rev-vdW-DF2 predicts that Ba2LaSbO6 in No. 12 has an electron effective mass of 0.60 electron masses.
GGA-PBEsol predicts that LiSnSb in No. 36 has a calculated band gap of 0.00 eV.
r2SCAN+D3(BJ) predicts that a two-dimensional (2D) nanosheet of GeSSe in No. 156 (number of layers: 2) has a cleavage energy of 0.33 J/m².
GGA-PBE predicts that BiInAsSb in No. 160 has a calculated band gap of 0.00 eV.
r2SCAN+rVV10 predicts that a substitutional Mo impurity at the W site (Mo_{W}) in NbWSe4 in No. 187 (1 out of 4) has a lattice constant a of 3.383 Å, a lattice constant c of 12.98 Å, a mean distance from the doped site to its 6 nearest neighbours of 2.549 Å and a change in volume per atom of 0.090 %.
GGA-PBEsol predicts that a (100)-oriented film of SnP (thickness of about 12 Å, with substitution of the outermost Sn by Ge) has a work function of 5.08 eV.
PET-OMAD-S (machine-learned potential) gives TiVSi4 in No. 38 a lowest optical phonon at the zone centre (negative if imaginary) of 178.6 cm⁻¹.
GGA-PBEsol gives the (100) surface of NbMoAs4 in C2/m (8.4 Å film) a density of states within about 0.2 eV of the Fermi level of 0.694 states/eV per atom.
CHGNet 0.3.0 (machine-learned potential) gives a (10-10) slab of NaInO2 in No. 166 (d_slab = 5.7 Å) a surface energy of 1.31 J/m².
GGA-PBEsol gives a (110) slab of L10 PdNi (d_slab = 9.4 Å) a surface energy of 2.10 J/m².
GGA-PBE gives the (100) surface of ZrCuSiAs in P4/nmm (3.6 Å film) a work function of 4.77 eV.
vdW-DF-cx predicts that O substituting for N in AlBN2 in P-4m2 (1 in 16) (remark: doubtful: the moment doesn't fit the electron count, so bands are partly filled on this k-mesh) has a net spin moment of the cell of 0.594 μB and a largest spin moment on one atom of 0.152 μB.